First-principles data

With LDA, we obtain for Nb3B2 [P4/mbm] a bulk modulus B_0 of 263 GPa. With r2SCAN+rVV10, we obtain for AsNa3S3 [No. 198] a bulk modulus B_0 of 27 GPa. With r²SCAN, we obtain for N4NbTi3 [No. 221] a bulk modulus B_0 of 305 GPa. With r²SCAN, we obtain for Y4AgSe3 [Cmmm] a bulk modulus B_0 of 74 GPa. With r²SCAN, we obtain for Au3Cu2 [No. 139] a bulk modulus B_0 of 155 GPa. With r²SCAN, we obtain for AgAlSc2 [No. 123] a bulk modulus B_0 of 85 GPa. With r²SCAN, we obtain for Sc2AlTe [Cmcm] a bulk modulus B_0 of 68 GPa. With r²SCAN, we obtain for CuO4Ru [No. 30] a bulk modulus B_0 of 191 GPa. Calculations on C8F12PtS4 [No. 14] with r2SCAN+rVV10 yield a bulk modulus B_0 of 13 GPa. With r2SCAN+U, we obtain for Bi2Ga4Mn13O28Si2 [No. 12] a bulk modulus B_0 of 138 GPa. With r2SCAN+rVV10, we obtain for Ir2O6Sn [No. 12] a bulk modulus B_0 of 238 GPa. Calculations on Mg5Pd6Si [No. 65] with r²SCAN yield a bulk modulus B_0 of 110 GPa. Calculations on Ni2ScSi2 [No. 139] with r²SCAN yield a bulk modulus B_0 of 155 GPa. Calculations on AlNSc2 [No. 15] with r²SCAN yield a bulk modulus B_0 of 110 GPa. With r²SCAN, we obtain for AgB24O48Sc7 [No. 1] a bulk modulus B_0 of 41 GPa. With r2SCAN+rVV10, we obtain for berlinite-type GaO4P a bulk modulus B_0 of 45 GPa.